First-principles data

compound; symmetry; functional; result
monoclinic Li3As4O12; C2/m; DFT (r2SCAN); bulk modulus 86 GPa
triclinic Cs4La7Th5Ge10Se14; P1; DFT (r2SCAN); E_form -1.47 eV per atom